3C-SiC (F-43m), O on C's site, charge +2
functional: r2SCAN
displacement of O from the lattice site: 0.00 Å

zinc blende AlP (F-43m, #216), O at the P position, relaxed off-site O configuration, -1 charge state
functional: r2SCAN
displacement of O from the lattice site: 0.84 Å